According to GGA-PBEsol, MgCd5S6 in P3m1, No. 156 has a formation energy from the elements of -0.8 eV atom⁻¹.